Computed values

Q: What does DFT (PBE) give for Sn3N4 (I-43d) (remark: without LO-TO splitting)?
A: The highest zone-center phonon is 680 cm⁻¹.

Task: estimate the PET-OMat-S (machine-learned potential) result for Sr2LaNbO6 (Pmm2) (-3% biaxial strain in the (001) plane).
Answer: energy relative to the unstrained cell 11.53 meV/atom and mean in-plane stress, positive in tension -3.562 GPa